Simulation summary

clean Si-Co-Si trilayer-terminated CoSi₂(111), surface Co atom (bonded to 7 Si, and to 2 C of the adsorbate; 0.4 Å below the adsorbate-free surface's top heavy atom; one of 3 alike) beside intact adsorbed benzene, surface concentration Γ = 0.91 nm⁻²
functional: r2SCAN ΔSCF on r2SCAN+rVV10 geometries
remark: its lab check passed, but had no case like this
core-level Co 2p3/2 binding-energy shift (relative to the substrate's own line): 0.12 eV
initial-state part of the Co 2p3/2 shift (relative to the substrate's own line): 0.33 eV
final-state (screening) part of the Co 2p3/2 shift (relative to the substrate's own line): -0.21 eV

pristine cobalt (0001) substrate, surface Co atom (bonded to 9 Co, and to 3 C of the adsorbate; 0.3 Å above the adsorbate-free surface's top heavy atom) beside intact adsorbed hexafluorobutadiene, surface concentration Γ = 1.19 nm⁻²
functional: r2SCAN ΔSCF on r2SCAN+rVV10 geometries
remark: its lab check passed, but had no case like this; about the mean of a spin-split line
core-level Co 2p3/2 binding-energy shift (relative to the substrate's own line): 0.10 eV
initial-state part of the Co 2p3/2 shift (relative to the substrate's own line): -0.08 eV
final-state (screening) part of the Co 2p3/2 shift (relative to the substrate's own line): 0.18 eV